At the rev-vdW-DF2 level, the band of the O-H stretch of OH bonded to Si (one mode per cell) at the reacting site before the step O-SiMe3* + SiH2(NEt2)2 → O-SiH2(NEt2)* + SiMe3(NEt2) (earlier: SiMe3(NMe2) binds at O-H and loses NMe2 as HNMe2) on α-cristobalite SiO2(101) with a single-silanol density of 4.9 nm⁻² (computational cell 1.6 nm² in area) (remark: not checked against measurements) shows an IIR per cell (E ⊥ surface) of 27 km/mol.